- D022 Al3V in I4/mmm, No. 139, point defect As_V, substitution level 1/9: SOGGA11 substitution energy E_sub 2.30 eV
- Au4Ca5In in P4/mmm, No. 123, point defect Pd_Au (site 2 of 2), substitution level 1/16: PET-OMat-S (machine-learned potential) substitution energy E_sub 0.28 eV
- Al3Ni2Pt in Pmmm, No. 47, point defect Ga_Al (next to 6 Al, 6 Ni and 2 Pt), substitution level 1/12: r2SCAN substitution energy E_sub 0.73 eV
- Al8CuPt3 in C2/m, No. 12, point defect Pb_Pt (site 2 of 2), substitution level 1/9: vdW-DF (remark: doubtful: it includes the strain energy of another functional's geometry) substitution energy E_sub 3.42 eV
- VW4CN4 in P3m1, As substituting for N (site 4 of 4), 1 in 16: optB88-vdW (remark: doubtful: it includes the strain energy of another functional's geometry) substitution energy E_sub 4.25 eV
- pyrochlore In2O7Si2, point defect Ga_In, substitution level 1/8: MACE-MPA-0 (machine-learned potential) substitution energy E_sub -0.49 eV
- O9Sc4Sr3 in R3, No. 146, point defect Pb_Sc (site 2 of 4), substitution level 1/8: PBEsol (remark: doubtful) substitution energy E_sub 7.21 eV
- SSe5Sn2Ta in P3m1, No. 156, point defect Sb_Sn (next to 6 Se), substitution level 1/8: r2SCAN+D3(BJ) substitution energy E_sub 0.94 eV
- La2MgOY in P4/mmm, No. 123, point defect F_O, substitution level 1/6: r2SCAN substitution energy E_sub 0.91 eV
- luzonite AsCu3S4, point defect Pb_Cu (site 1 of 2), substitution level 1/15: PBEsol substitution energy E_sub 0.99 eV
- CaPd3Sb4Sr2 in C222, No. 21, point defect Li_Pd (8-fold site), substitution level 1/9: MACE-MPA-0 (machine-learned potential) substitution energy E_sub -0.16 eV
- C15 TaV2, point defect Sc_Ta, substitution level 1/8: optB88-vdW (remark: doubtful: it includes the strain energy of another functional's geometry) substitution energy E_sub 1.29 eV